Task: estimate the r2SCAN molecular dynamics result for the recoil ejection of H from the surface of Si(110), with one H on each top Si atom, then modified (added H: 3.2 per nm²) (kick along the outward normal to the H atom, which has 1 H-Si bond to the surface and is outermost, 1.25 nm² cell at 0 K) (remark: not checked against measurements).
Answer: estimated outward kinetic energy of the ejected H atom after a recoil of 4.327 eV 0.14 eV and estimated outward kinetic energy of the ejected H atom after a recoil of 5.645 eV 1.58 eV

Q: What does r2SCAN molecular dynamics give for the recoil ejection of H from the surface of (100) face of Si0.5Ge0.5, 2×1 reconstructed and covered with one hydrogen per dimer atom, after gaining 0.8 HCl units per square nanometer (H recoil perpendicular to and away from the surface, site 0.41 Å below the outermost atom, 1 H–Ge surface bond, cell area 1.22 nm², 0 K) (remark: not checked against measurements)?
A: The estimated outward kinetic energy of the ejected H atom after a recoil of 3.327 eV is 0.09 eV and the estimated outward kinetic energy of the ejected H atom after a recoil of 4.751 eV is 1.54 eV.